Relaxed structures from a DFT study of these cases:
- (2,4-dimethylpentadienyl)(ethylcyclopentadienyl)ruthenium adsorbed on a full inhibitor layer of acetylacetone (enol) (bound by Hacac → C5H7O2* + ½ H2; 2.7 per nm²) on bare Cu(111)
- the reaction Ru(EtCp)(dmpd) → C14H19Ru* + H* (by C-H scission; Ru(EtCp)(dmpd) = (2,4-dimethylpentadienyl)(ethylcyclopentadienyl)ruthenium) at a full inhibitor layer of acetylacetone (enol) (bound by Hacac → C5H7O2* + ½ H2; 2.7 per nm²) on bare Cu(111)
- (2,4-dimethylpentadienyl)(ethylcyclopentadienyl)ruthenium adsorbed on a full inhibitor layer of acetylacetone (enol) (bound by Hacac → C5H7O2* + ½ H2; 2.7 per nm²), less one molecule per cell, on bare Cu(111)
- the reaction Ru(EtCp)(dmpd) → C14H19Ru* + H* (by C-H scission; Ru(EtCp)(dmpd) = (2,4-dimethylpentadienyl)(ethylcyclopentadienyl)ruthenium) at a full inhibitor layer of acetylacetone (enol) (bound by Hacac → C5H7O2* + ½ H2; 2.7 per nm²), less one molecule per cell, on bare Cu(111)

They can include metastable forms and reference structures, such as a clean host or a free molecule. Learned potentials proposed many of the starting structures, and made any amorphous part.

A slab (C29Cu108H41O6Ru), relaxed in r2SCAN+rVV10 with the first 54 atoms held:
185
Lattice="13.0813 0 0 -6.5407 11.3288 0 0 0 27.5" pbc="T T F"
Cu 2.907 0 6
Cu 7.267 0 6
Cu 11.628 0 6
Cu 0.727 1.259 6
Cu 5.087 1.259 6
Cu 9.448 1.259 6
Cu -1.454 2.518 6
Cu 2.907 2.518 6
Cu 7.267 2.518 6
Cu 0.727 3.776 6
Cu 5.087 3.776 6
Cu 9.448 3.776 6
Cu -1.454 5.035 6
Cu 2.907 5.035 6
Cu 7.267 5.035 6
Cu -3.634 6.294 6
Cu 0.727 6.294 6
Cu 5.087 6.294 6
Cu -1.454 7.553 6
Cu 2.907 7.553 6
Cu 7.267 7.553 6
Cu -3.634 8.811 6
Cu 0.727 8.811 6
Cu 5.087 8.811 6
Cu -5.814 10.07 6
Cu -1.453 10.07 6
Cu 2.907 10.07 6
Cu 1.454 0 8.055
Cu 5.814 0 8.055
Cu 10.174 0 8.055
Cu -0.727 1.259 8.055
Cu 3.634 1.259 8.055
Cu 7.994 1.259 8.055
Cu 1.454 2.518 8.055
Cu 5.814 2.518 8.055
Cu 10.174 2.518 8.055
Cu -0.727 3.776 8.055
Cu 3.634 3.776 8.055
Cu 7.994 3.776 8.055
Cu -2.907 5.035 8.055
Cu 1.454 5.035 8.055
Cu 5.814 5.035 8.055
Cu -0.727 6.294 8.055
Cu 3.634 6.294 8.055
Cu 7.994 6.294 8.055
Cu -2.907 7.553 8.055
Cu 1.454 7.553 8.055
Cu 5.814 7.553 8.055
Cu -5.087 8.811 8.055
Cu -0.727 8.811 8.055
Cu 3.634 8.811 8.055
Cu -2.907 10.07 8.055
Cu 1.454 10.07 8.055
Cu 5.814 10.07 8.055
Cu 8.724 0 10.106
Cu 2.175 1.254 10.065
Cu 6.54 1.255 10.101
Cu 10.893 1.261 10.132
Cu -0.023 2.513 10.129
Cu 4.353 2.504 10.072
Cu 8.712 2.502 10.125
Cu 10.889 3.747 10.121
Cu 2.154 3.759 10.116
Cu 6.538 3.765 10.094
Cu 0.009 5.01 10.099
Cu 4.355 5.024 10.077
Cu 8.71 5.026 10.111
Cu -2.207 6.278 10.084
Cu 2.183 6.281 10.095
Cu 6.546 6.296 10.131
Cu 0.005 7.533 10.08
Cu 4.351 7.542 10.079
Cu -2.207 8.807 10.135
Cu 2.168 8.797 10.084
Cu 6.538 8.787 10.097
Cu -4.362 10.036 10.104
Cu -0.03 10.045 10.114
Cu 4.348 10.055 10.072
Cu -2.18 11.302 10.096
Cu 6.53 11.32 10.064
Cu 8.718 7.537 10.183
Cu 2.882 0.025 12.073
Cu 0.742 1.202 12.079
Cu 5.06 1.25 12.107
Cu 7.195 2.439 12.147
Cu 2.909 2.491 12.122
Cu 5.028 3.76 12.098
Cu 9.489 3.771 12.113
Cu -1.417 5.03 12.063
Cu 2.905 5.012 12.128
Cu 7.193 5.068 12.125
Cu 0.747 6.266 12.129
Cu 5.045 6.28 12.125
Cu -1.411 7.514 12.051
Cu 2.908 7.527 12.125
Cu 0.743 8.786 12.127
Cu 5.047 8.788 12.115
Cu 2.901 10.018 12.11
Cu 7.235 10.079 12.08
Cu 0.714 11.29 12.116
Cu 5.1 11.252 12.083
Cu 9.42 1.165 12.19
Cu 11.636 2.473 12.224
Cu 0.766 3.748 12.229
Cu 9.465 6.26 12.192
Cu 7.197 7.552 12.232
Cu -3.627 8.813 12.229
Cu -1.434 10.079 12.218
O 7.96 3.714 13.572
O 10.261 1.838 13.936
O 8.206 8.355 13.941
O -0.32 3.077 13.976
O -2.373 9.562 13.992
O -3.231 5.794 14.114
H 3.16 4.89 14.555
H 4.448 0.868 14.723
H -1.048 7.658 14.681
H 3.053 10.758 14.737
H 4.838 6.676 14.827
C 10.722 1.202 14.946
H 1.982 2.233 14.925
C 7.797 3.765 14.863
C 0.009 7.526 14.862
H 5.874 9.201 14.875
H 0.784 9.632 14.887
C -2.884 10.254 14.94
C -0.136 2.325 14.995
H 5.822 3.008 14.963
H 0.212 5.312 15.014
C 0.979 8.574 14.998
C -5.093 9.1 14.958
H 7.067 1.787 15.059
C 0.68 6.286 15.054
C 9.428 5.619 15.288
C 2.069 6.544 15.309
C 2.246 7.965 15.269
C 6.804 2.792 15.405
H 3.187 8.482 15.377
C 4.48 0.059 15.469
C 9.84 0.144 15.533
C 11.989 1.429 15.492
C 3.139 5.511 15.468
C -4.163 10.023 15.461
H -1.017 11.079 15.55
C 6.651 8.96 15.613
C 1.198 2.423 15.668
C 8.456 4.661 15.679
C 4.52 6.096 15.7
H 8.897 0.59 15.861
H 5.262 5.311 15.856
H 6.506 7.915 15.896
H 1.341 3.444 16.027
H -3.08 7.521 16.045
H 2.878 4.827 16.281
H -4.473 10.627 16.303
H 4.119 0.441 16.424
H 12.269 0.839 16.354
C -3.043 6.476 16.359
H 3.762 10.947 16.368
H 1.301 1.728 16.5
H 6.732 2.813 16.491
H -1.983 6.227 16.476
H 6.539 9.601 16.487
H 4.528 6.755 16.572
H 8.223 4.612 16.735
Ru 0.831 7.501 16.91
H -3.537 6.366 17.324
H -1.382 9.197 17.425
H 0.305 10.895 17.417
C -0.763 8.494 17.98
H 0.534 4.945 18.121
H 1.9 10.631 18.141
C 0.83 10.466 18.272
H 2.896 5.106 18.413
C 0.352 5.987 18.379
C 0.495 9.007 18.419
H -1.34 7.812 18.591
H -0.616 6.143 18.836
C 1.513 6.704 18.803
H 3.677 6.624 18.886
C 1.521 8.13 18.883
C 2.809 5.984 19.054
H 2.479 8.59 19.108
H 0.504 11.017 19.16
H 2.843 5.63 20.089

A slab (C29Cu108H41O6Ru), relaxed in r2SCAN+rVV10 with the first 54 atoms held:
185
Lattice="13.0813 0 0 -6.5407 11.3288 0 0 0 27.5" pbc="T T F"
Cu 2.907 0 6
Cu 7.267 0 6
Cu 11.628 0 6
Cu 0.727 1.259 6
Cu 5.087 1.259 6
Cu 9.448 1.259 6
Cu -1.454 2.518 6
Cu 2.907 2.518 6
Cu 7.267 2.518 6
Cu 0.727 3.776 6
Cu 5.087 3.776 6
Cu 9.448 3.776 6
Cu -1.454 5.035 6
Cu 2.907 5.035 6
Cu 7.267 5.035 6
Cu -3.634 6.294 6
Cu 0.727 6.294 6
Cu 5.087 6.294 6
Cu -1.454 7.553 6
Cu 2.907 7.553 6
Cu 7.267 7.553 6
Cu -3.634 8.811 6
Cu 0.727 8.811 6
Cu 5.087 8.811 6
Cu -5.814 10.07 6
Cu -1.453 10.07 6
Cu 2.907 10.07 6
Cu 1.454 0 8.055
Cu 5.814 0 8.055
Cu 10.174 0 8.055
Cu -0.727 1.259 8.055
Cu 3.634 1.259 8.055
Cu 7.994 1.259 8.055
Cu 1.454 2.518 8.055
Cu 5.814 2.518 8.055
Cu 10.174 2.518 8.055
Cu -0.727 3.776 8.055
Cu 3.634 3.776 8.055
Cu 7.994 3.776 8.055
Cu -2.907 5.035 8.055
Cu 1.454 5.035 8.055
Cu 5.814 5.035 8.055
Cu -0.727 6.294 8.055
Cu 3.634 6.294 8.055
Cu 7.994 6.294 8.055
Cu -2.907 7.553 8.055
Cu 1.454 7.553 8.055
Cu 5.814 7.553 8.055
Cu -5.087 8.811 8.055
Cu -0.727 8.811 8.055
Cu 3.634 8.811 8.055
Cu -2.907 10.07 8.055
Cu 1.454 10.07 8.055
Cu 5.814 10.07 8.055
Cu 8.729 0.006 10.118
Cu 13.061 0.004 10.094
Cu 2.161 1.232 10.109
Cu 10.881 1.247 10.13
Cu 6.547 1.255 10.091
Cu -0.009 2.501 10.077
Cu 4.352 2.5 10.055
Cu 8.727 2.497 10.14
Cu -2.179 3.776 10.124
Cu 2.194 3.779 10.08
Cu 6.55 3.765 10.08
Cu 0.011 5.037 10.088
Cu 4.346 5.037 10.086
Cu 8.717 5.028 10.112
Cu -2.197 6.29 10.119
Cu 2.15 6.271 10.119
Cu 6.509 6.28 10.129
Cu 0.017 7.519 10.123
Cu 4.34 7.539 10.069
Cu -2.201 8.803 10.144
Cu 2.163 8.804 10.072
Cu 6.523 8.786 10.082
Cu -4.362 10.042 10.103
Cu -0.016 10.041 10.111
Cu 4.35 10.062 10.108
Cu -2.19 11.31 10.074
Cu -4.353 7.538 10.158
Cu 5.046 3.753 12.043
Cu 2.887 0.025 12.114
Cu 0.767 1.243 12.149
Cu 5.08 1.275 12.072
Cu -1.439 2.541 12.115
Cu 2.92 2.512 12.1
Cu 7.218 2.454 12.132
Cu 0.788 3.732 12.058
Cu 9.519 3.757 12.132
Cu -1.368 5.026 12.112
Cu 7.189 5.067 12.107
Cu 7.221 7.532 12.121
Cu -1.396 7.575 12.105
Cu 2.849 7.562 12.081
Cu 5.035 8.777 12.111
Cu 2.879 10.029 12.126
Cu 7.227 10.042 12.055
Cu -1.403 10.108 12.141
Cu 5.052 11.243 12.148
Cu 0.721 11.318 12.111
Cu 2.916 5.018 12.196
Cu 5.002 6.294 12.199
Cu 9.444 6.256 12.202
Cu -3.696 8.781 12.239
Cu 0.745 8.821 12.173
Cu 9.457 1.207 12.271
Cu 0.796 6.209 12.351
O 7.923 3.724 13.584
O -0.707 1.248 13.659
O -2.832 10.265 13.732
H -1.242 5.234 14.109
C -0.473 6.012 14.099
H -1.796 7.842 14.113
H 5.317 8.707 14.096
O 9.633 5.861 14.203
C -0.8 7.416 14.262
O -4.81 8.372 14.274
O 9.501 1.1 14.362
Ru 3.137 6.731 14.387
H 4.067 4.07 14.524
H 5.426 5.254 14.609
H 5.911 7.079 14.565
C 5.054 7.744 14.56
H 1.244 2.534 14.734
H 3.738 1.403 14.781
H 5.8 2.842 14.765
C 4.382 5.064 14.841
C 0.757 5.796 14.824
H -0.499 10.018 14.846
C -0.628 1.556 14.917
C 7.715 3.719 14.867
C -3.064 10.643 14.949
C 0.198 8.038 15.016
H 7.105 1.719 15.066
H 1.079 4.81 15.122
H 5.204 0.542 15.181
C 6.725 2.71 15.332
H 1.186 9.903 15.277
H 3.705 9.93 15.311
C 4.136 0.58 15.392
H 1.329 0.904 15.379
C 0.75 1.833 15.419
C 9.36 5.517 15.376
C 1.133 7.033 15.441
C -4.702 8.831 15.434
C 10.025 1.246 15.491
C 0.202 9.458 15.468
C 8.377 4.558 15.74
C 11.375 1.579 15.777
C 4.288 7.929 15.756
C -3.899 9.947 15.799
C 3.825 5.475 16.098
C 3.892 9.309 16.19
H 2.701 3.665 16.311
H -2.764 7.199 16.309
H 7.331 7.17 16.317
H 3.969 0.794 16.447
H 0.755 2.22 16.437
H 6.519 2.765 16.401
H 1.565 7.099 16.428
H 8.283 0.439 16.458
H -1.913 5.678 16.484
C -2.909 6.133 16.49
C 3.897 6.814 16.54
C 7.584 8.201 16.554
C 9.151 1.041 16.713
H 6.65 8.754 16.684
H 11.602 1.774 16.818
H 8.171 4.434 16.796
H 2.996 9.303 16.812
H 4.696 9.792 16.758
H -3.972 10.296 16.822
C 3.051 4.492 16.928
C -0.165 9.606 16.947
H 8.807 2.013 17.078
H -1.159 9.195 17.138
H -0.17 10.656 17.251
H 2.194 4.943 17.435
H 3.339 7.042 17.447
H 9.708 0.564 17.519
H -3.359 5.973 17.469
H 8.13 8.249 17.497
H 0.546 9.077 17.586
H 3.705 4.064 17.696

A slab (C29Cu108H41O6Ru), relaxed in r2SCAN+rVV10 with the first 54 atoms held:
185
Lattice="13.0813 0 0 -6.5407 11.3288 0 0 0 27.5" pbc="T T F"
Cu 2.907 0 6
Cu 7.267 0 6
Cu 11.628 0 6
Cu 0.727 1.259 6
Cu 5.087 1.259 6
Cu 9.448 1.259 6
Cu -1.454 2.518 6
Cu 2.907 2.518 6
Cu 7.267 2.518 6
Cu 0.727 3.776 6
Cu 5.087 3.776 6
Cu 9.448 3.776 6
Cu -1.454 5.035 6
Cu 2.907 5.035 6
Cu 7.267 5.035 6
Cu -3.634 6.294 6
Cu 0.727 6.294 6
Cu 5.087 6.294 6
Cu -1.454 7.553 6
Cu 2.907 7.553 6
Cu 7.267 7.553 6
Cu -3.634 8.811 6
Cu 0.727 8.811 6
Cu 5.087 8.811 6
Cu -5.814 10.07 6
Cu -1.453 10.07 6
Cu 2.907 10.07 6
Cu 1.454 0 8.055
Cu 5.814 0 8.055
Cu 10.174 0 8.055
Cu -0.727 1.259 8.055
Cu 3.634 1.259 8.055
Cu 7.994 1.259 8.055
Cu 1.454 2.518 8.055
Cu 5.814 2.518 8.055
Cu 10.174 2.518 8.055
Cu -0.727 3.776 8.055
Cu 3.634 3.776 8.055
Cu 7.994 3.776 8.055
Cu -2.907 5.035 8.055
Cu 1.454 5.035 8.055
Cu 5.814 5.035 8.055
Cu -0.727 6.294 8.055
Cu 3.634 6.294 8.055
Cu 7.994 6.294 8.055
Cu -2.907 7.553 8.055
Cu 1.454 7.553 8.055
Cu 5.814 7.553 8.055
Cu -5.087 8.811 8.055
Cu -0.727 8.811 8.055
Cu 3.634 8.811 8.055
Cu -2.907 10.07 8.055
Cu 1.454 10.07 8.055
Cu 5.814 10.07 8.055
Cu 2.172 1.249 10.064
Cu 6.536 1.249 10.099
Cu 10.89 1.253 10.126
Cu -0.026 2.506 10.125
Cu 4.351 2.498 10.07
Cu 8.71 2.496 10.123
Cu 10.886 3.741 10.118
Cu 2.151 3.753 10.112
Cu 6.537 3.758 10.093
Cu 0.003 5.003 10.099
Cu 4.354 5.016 10.075
Cu 8.708 5.021 10.109
Cu -2.208 6.272 10.084
Cu 2.181 6.273 10.089
Cu 6.545 6.29 10.128
Cu 0.002 7.528 10.078
Cu 4.351 7.535 10.075
Cu -2.208 8.8 10.131
Cu 2.165 8.792 10.079
Cu 6.536 8.781 10.095
Cu -4.364 10.031 10.102
Cu -0.032 10.04 10.11
Cu 4.346 10.049 10.069
Cu -2.184 11.296 10.093
Cu 2.18 11.324 10.103
Cu 6.528 11.313 10.062
Cu 8.716 7.534 10.174
Cu 2.878 0.02 12.072
Cu 0.737 1.194 12.079
Cu 5.054 1.246 12.106
Cu 7.193 2.429 12.147
Cu 2.905 2.484 12.118
Cu 5.026 3.751 12.095
Cu 9.484 3.766 12.112
Cu -1.422 5.024 12.067
Cu 2.905 5.005 12.122
Cu 7.19 5.059 12.123
Cu 0.747 6.26 12.116
Cu 5.043 6.272 12.119
Cu -1.412 7.507 12.054
Cu 2.908 7.521 12.11
Cu 0.741 8.78 12.121
Cu 5.045 8.781 12.111
Cu 2.9 10.013 12.104
Cu 7.231 10.073 12.081
Cu 5.096 11.244 12.08
Cu 0.711 11.284 12.112
Cu 9.416 1.156 12.184
Cu 11.632 2.466 12.211
Cu 0.764 3.742 12.221
Cu 9.463 6.259 12.179
Cu 7.195 7.544 12.226
Cu -3.63 8.804 12.224
Cu -1.434 10.074 12.206
O 7.953 3.705 13.577
O 10.297 1.84 13.912
O 8.177 8.343 13.938
O -0.307 3.113 13.965
O -2.41 9.558 13.963
O -3.223 5.767 14.092
H 3.133 4.901 14.529
H 4.454 0.847 14.717
H -1.013 7.756 14.669
H 3.141 10.743 14.737
H 4.856 6.646 14.791
C 0.042 7.601 14.846
H 5.843 9.146 14.844
C 10.757 1.219 14.933
H 2.011 2.391 14.896
C 7.802 3.761 14.868
C -5.123 9.1 14.945
H 0.858 9.691 14.878
C -2.909 10.244 14.922
C -0.11 2.359 14.981
H 5.819 3.027 14.996
H 0.2 5.382 14.99
C 0.687 6.347 15.034
C 1.031 8.63 14.983
H 7.048 1.79 15.073
C 9.449 5.604 15.273
C 2.081 6.578 15.288
C 2.285 7.995 15.254
C 6.804 2.799 15.423
C 3.131 5.524 15.442
H 3.237 8.492 15.363
C -4.188 10.021 15.443
C 4.472 0.033 15.457
C 9.879 0.158 15.52
C 12.021 1.458 15.48
H -1.03 11.034 15.533
C 6.62 8.972 15.6
C 1.222 2.471 15.653
C 8.474 4.654 15.677
C 4.525 6.077 15.666
H 8.913 0.588 15.796
H 5.249 5.276 15.824
H -3.052 7.51 16.014
H 6.496 7.945 15.952
H 1.309 3.463 16.102
H 12.302 0.878 16.349
H 2.86 4.844 16.255
C -3.01 6.466 16.332
H -4.493 10.626 16.287
H 4.12 0.415 16.415
H 1.368 1.716 16.424
H -1.948 6.219 16.437
H 6.488 9.666 16.429
H 3.781 10.997 16.387
H 6.749 2.821 16.51
H 4.551 6.739 16.535
H 8.248 4.612 16.734
Ru 0.864 7.55 16.898
H -3.492 6.358 17.303
H -1.387 9.192 17.417
H 0.239 10.947 17.425
C -0.749 8.506 17.97
H 0.64 4.991 18.128
H 1.854 10.716 18.114
C 0.791 10.522 18.264
H 3.006 5.222 18.391
C 0.434 6.031 18.378
C 0.497 9.053 18.405
H -1.308 7.816 18.587
H -0.534 6.166 18.841
C 1.58 6.78 18.79
H 3.745 6.76 18.868
C 1.549 8.206 18.866
C 2.896 6.096 19.035
H 2.496 8.694 19.085
H 0.472 11.056 19.165
H 2.943 5.738 20.069

A slab (C29Cu108H41O6Ru), relaxed in r2SCAN+rVV10 with the first 54 atoms held:
185
Lattice="13.0813 0 0 -6.5407 11.3288 0 0 0 27.5" pbc="T T F"
Cu 2.907 0 6
Cu 7.267 0 6
Cu 11.628 0 6
Cu 0.727 1.259 6
Cu 5.087 1.259 6
Cu 9.448 1.259 6
Cu -1.454 2.518 6
Cu 2.907 2.518 6
Cu 7.267 2.518 6
Cu 0.727 3.776 6
Cu 5.087 3.776 6
Cu 9.448 3.776 6
Cu -1.454 5.035 6
Cu 2.907 5.035 6
Cu 7.267 5.035 6
Cu -3.634 6.294 6
Cu 0.727 6.294 6
Cu 5.087 6.294 6
Cu -1.454 7.553 6
Cu 2.907 7.553 6
Cu 7.267 7.553 6
Cu -3.634 8.811 6
Cu 0.727 8.811 6
Cu 5.087 8.811 6
Cu -5.814 10.07 6
Cu -1.453 10.07 6
Cu 2.907 10.07 6
Cu 1.454 0 8.055
Cu 5.814 0 8.055
Cu 10.174 0 8.055
Cu -0.727 1.259 8.055
Cu 3.634 1.259 8.055
Cu 7.994 1.259 8.055
Cu 1.454 2.518 8.055
Cu 5.814 2.518 8.055
Cu 10.174 2.518 8.055
Cu -0.727 3.776 8.055
Cu 3.634 3.776 8.055
Cu 7.994 3.776 8.055
Cu -2.907 5.035 8.055
Cu 1.454 5.035 8.055
Cu 5.814 5.035 8.055
Cu -0.727 6.294 8.055
Cu 3.634 6.294 8.055
Cu 7.994 6.294 8.055
Cu -2.907 7.553 8.055
Cu 1.454 7.553 8.055
Cu 5.814 7.553 8.055
Cu -5.087 8.811 8.055
Cu -0.727 8.811 8.055
Cu 3.634 8.811 8.055
Cu -2.907 10.07 8.055
Cu 1.454 10.07 8.055
Cu 5.814 10.07 8.055
Cu 2.174 1.243 10.104
Cu 6.553 1.259 10.108
Cu 10.883 1.251 10.106
Cu -0.017 2.503 10.082
Cu 4.362 2.511 10.066
Cu 8.71 2.5 10.132
Cu 2.183 3.784 10.095
Cu 6.541 3.768 10.107
Cu 10.888 3.772 10.129
Cu -0.008 5.04 10.066
Cu 4.307 5.031 10.135
Cu 8.707 5.032 10.111
Cu -2.211 6.292 10.082
Cu 6.534 6.29 10.119
Cu 0.023 7.515 10.102
Cu 4.341 7.535 10.076
Cu 8.713 7.542 10.142
Cu -2.176 8.796 10.13
Cu 2.175 8.788 10.076
Cu 6.536 8.793 10.089
Cu -4.358 10.055 10.094
Cu -0.011 10.053 10.097
Cu 4.355 10.062 10.086
Cu -2.178 11.31 10.09
Cu 2.186 11.323 10.1
Cu 6.535 11.319 10.088
Cu 2.154 6.262 10.18
Cu 0.718 3.765 12.019
Cu 2.911 0.032 12.119
Cu 0.78 1.242 12.109
Cu 5.102 1.273 12.081
Cu 2.933 2.521 12.081
Cu 11.594 2.542 12.13
Cu 5.026 3.789 12.103
Cu 9.451 3.772 12.125
Cu -1.448 5.029 12.113
Cu 7.192 5.058 12.135
Cu 5.043 6.299 12.12
Cu -1.383 7.53 12.12
Cu 2.907 7.556 12.131
Cu -3.581 8.787 12.124
Cu 0.76 8.798 12.115
Cu 5.042 8.793 12.116
Cu 2.897 10.023 12.11
Cu 7.245 10.063 12.08
Cu 0.729 11.306 12.116
Cu 5.071 11.265 12.094
Cu 9.425 1.193 12.183
Cu 7.213 2.485 12.193
Cu 9.444 6.272 12.164
Cu 7.189 7.531 12.175
Cu -1.372 10.062 12.167
Cu 0.756 6.241 12.39
Cu 2.884 5.058 12.499
H -0.816 6.292 13.102
O -0.533 1.326 13.69
O 8.049 3.726 13.747
O -4.963 8.749 13.73
O -2.675 10.269 13.775
H 1.089 2.97 13.986
O 9.818 1.271 14.142
C 1.578 5.174 14.106
O -3.563 6.203 14.134
H 5.157 2.905 14.604
C 1.159 3.867 14.592
H 1.136 7.944 14.643
H -5.161 11.164 14.647
H 3.8 1.729 14.739
H 5.641 4.703 14.694
H 4.917 6.357 14.798
C 12.595 0.787 14.866
C 8.363 3.603 14.997
C -4.752 8.653 14.993
C -2.608 9.901 15.002
C 10.154 0.49 15.067
H 7.334 1.737 15.113
H 1.688 10.879 15.053
C 4.267 2.623 15.152
C 4.943 5.35 15.213
C -3.18 5.573 15.158
H 2.781 7.779 15.174
H -0.529 9.654 15.216
C 1.588 5.996 15.323
C 0.879 0.481 15.376
H 1.479 1.392 15.426
H -1.1 5.75 15.402
H 7.246 6.88 15.405
C 1.755 7.481 15.426
C 11.472 0.394 15.57
Ru 3.043 4.368 15.597
H 6.322 8.364 15.586
C -3.636 9.2 15.637
H -1.09 11.277 15.588
C 9.294 4.4 15.65
H 3.008 9.892 15.722
C -1.33 10.216 15.712
C 2.59 10.897 15.665
C 7.658 2.54 15.775
H -1.981 7.213 15.822
C 7.301 7.909 15.772
C -1.998 6.127 15.899
C 0.897 3.881 15.983
H 6.774 2.976 16.249
C 1.184 5.191 16.437
H -5.672 11.323 16.35
H 5.085 11.149 16.476
H 8.296 2.147 16.566
C 4.154 2.771 16.567
H 0.548 3.054 16.584
H 9.586 4.08 16.642
C 4.728 5.258 16.617
H -3.528 9 16.695
H 2.336 11.205 16.684
H 3.094 0.913 16.819
H 7.509 7.905 16.841
C 1.332 8.015 16.792
H 1.345 9.101 16.818
H -1.354 9.954 16.769
H -1.964 5.808 16.942
H 4.317 7.345 16.891
H 0.315 7.694 17.024
C 4.443 4.002 17.23
C 3.61 1.657 17.423
H 1.072 5.535 17.454
C 4.649 6.487 17.478
H 1.987 7.653 17.588
H 4.443 1.146 17.918
H 5.639 6.73 17.874
H 2.932 2.02 18.199
H 4.201 4.033 18.29
H 3.97 6.353 18.322

A slab (C29Cu108H41O6Ru), relaxed in r2SCAN+rVV10 with the first 54 atoms held:
185
Lattice="13.0813 0 0 -6.5407 11.3288 0 0 0 27.5" pbc="T T F"
Cu 2.907 0 6
Cu 7.267 0 6
Cu 11.628 0 6
Cu 0.727 1.259 6
Cu 5.087 1.259 6
Cu 9.448 1.259 6
Cu -1.454 2.518 6
Cu 2.907 2.518 6
Cu 7.267 2.518 6
Cu 0.727 3.776 6
Cu 5.087 3.776 6
Cu 9.448 3.776 6
Cu -1.454 5.035 6
Cu 2.907 5.035 6
Cu 7.267 5.035 6
Cu -3.634 6.294 6
Cu 0.727 6.294 6
Cu 5.087 6.294 6
Cu -1.454 7.553 6
Cu 2.907 7.553 6
Cu 7.267 7.553 6
Cu -3.634 8.811 6
Cu 0.727 8.811 6
Cu 5.087 8.811 6
Cu -5.814 10.07 6
Cu -1.453 10.07 6
Cu 2.907 10.07 6
Cu 1.454 0 8.055
Cu 5.814 0 8.055
Cu 10.174 0 8.055
Cu -0.727 1.259 8.055
Cu 3.634 1.259 8.055
Cu 7.994 1.259 8.055
Cu 1.454 2.518 8.055
Cu 5.814 2.518 8.055
Cu 10.174 2.518 8.055
Cu -0.727 3.776 8.055
Cu 3.634 3.776 8.055
Cu 7.994 3.776 8.055
Cu -2.907 5.035 8.055
Cu 1.454 5.035 8.055
Cu 5.814 5.035 8.055
Cu -0.727 6.294 8.055
Cu 3.634 6.294 8.055
Cu 7.994 6.294 8.055
Cu -2.907 7.553 8.055
Cu 1.454 7.553 8.055
Cu 5.814 7.553 8.055
Cu -5.087 8.811 8.055
Cu -0.727 8.811 8.055
Cu 3.634 8.811 8.055
Cu -2.907 10.07 8.055
Cu 1.454 10.07 8.055
Cu 5.814 10.07 8.055
Cu 2.18 1.247 10.087
Cu 6.538 1.245 10.07
Cu 10.901 1.229 10.099
Cu -0.01 2.514 10.062
Cu 4.352 2.51 10.079
Cu 8.704 2.504 10.07
Cu 2.179 3.784 10.109
Cu 6.536 3.788 10.111
Cu 10.889 3.765 10.06
Cu 4.302 5.02 10.136
Cu 8.713 5.039 10.129
Cu 0.004 5.051 10.102
Cu -2.191 6.297 10.123
Cu 2.163 6.269 10.141
Cu 6.545 6.275 10.127
Cu 0 7.508 10.111
Cu 4.353 7.534 10.071
Cu 8.716 7.538 10.133
Cu -2.172 8.788 10.134
Cu 2.18 8.808 10.118
Cu 6.535 8.802 10.093
Cu -4.364 10.054 10.092
Cu -0.008 10.05 10.11
Cu 4.338 10.065 10.121
Cu -2.187 11.307 10.09
Cu 2.18 11.304 10.104
Cu 6.525 11.306 10.097
Cu 7.256 0.015 12.118
Cu 2.873 0.064 12.111
Cu 0.719 1.282 12.083
Cu 5.108 1.285 12.083
Cu 9.435 1.275 12.091
Cu 2.907 2.519 12.117
Cu 7.256 2.491 12.104
Cu 11.617 2.494 12.108
Cu 0.696 3.732 12.06
Cu 9.463 3.712 12.076
Cu 5.055 3.767 12.112
Cu -1.456 4.951 12.067
Cu 5.046 6.261 12.105
Cu 2.934 7.534 12.092
Cu 7.179 7.508 12.137
Cu -3.613 8.787 12.101
Cu 0.725 8.774 12.118
Cu 5.04 8.766 12.08
Cu -5.842 10.126 12.107
Cu 11.613 0.004 12.163
Cu 7.247 4.973 12.227
Cu 9.459 6.237 12.185
Cu -1.379 7.499 12.217
Cu -1.392 10.101 12.152
Cu 2.877 10.08 12.225
Cu 0.777 6.218 12.377
Cu 2.877 5 12.464
H 0.084 7.608 13.136
O 7.904 8.774 13.629
O -2.83 10.142 13.657
O -2.7 7.014 13.907
O 5.232 10.518 14.027
C 1.7 5.309 14.127
O 8.09 5.368 14.051
O 2.33 10.456 14.155
H 0.522 3.378 14.273
H 2.365 8.083 14.392
H 4.604 2.171 14.53
H 5.541 3.76 14.523
H 8.159 2.798 14.631
H 0.416 0.985 14.734
H 2.954 1.441 14.67
H 5.381 5.544 14.709
H 3.873 7.287 14.746
C 0.968 4.228 14.781
C -5.081 8.824 14.911
C -2.895 9.98 14.932
C 11.606 0.043 14.964
C 8.762 4.792 14.97
C -2.452 6.444 15.028
C 3.667 2.157 15.078
C 5.094 4.567 15.095
C 2.865 7.456 15.145
C 2.57 11.235 15.126
C 2.125 6.161 15.245
H -0.487 7.274 15.215
H -0.817 9.868 15.234
H 7.167 0.744 15.327
H 5.959 8.475 15.328
H 7.002 7.054 15.422
C 10.369 0.41 15.498
C 8.288 3.474 15.487
C 9.923 5.347 15.526
H 5.032 0.117 15.552
C -0.226 0.63 15.55
Ru 3.022 4.18 15.559
C -4.013 9.439 15.568
C 6.935 8.118 15.672
C -1.675 10.375 15.685
C -1.333 7 15.849
C 7.923 0.282 15.968
H 7.31 3.57 15.963
H -6.212 11.164 16.057
H 8.999 3.034 16.182
C 0.895 4.434 16.178
H 10.387 1.103 16.329
H -0.421 1.441 16.251
H -1.692 7.906 16.341
H 3.528 9.144 16.317
H -2.748 4.86 16.402
C 2.933 8.241 16.447
H 0.944 10.7 16.378
C 3.625 2.319 16.494
C 4.943 4.494 16.511
C 1.618 5.622 16.466
H -1.008 6.301 16.615
H -3.994 9.38 16.649
H 7.029 8.248 16.749
H -1.729 10.145 16.749
H 1.96 0.999 16.766
H 8.173 0.956 16.785
H 1.932 8.54 16.77
H 0.397 3.794 16.894
H 5.178 6.594 16.855
C 4.314 3.383 17.14
H 3.378 7.657 17.255
C 2.76 1.441 17.354
C 5.325 5.655 17.384
H 1.749 6.054 17.448
H 6.39 5.592 17.637
H 3.36 0.618 17.757
H 2.327 1.984 18.196
H 4.138 3.482 18.208
H 4.753 5.679 18.313
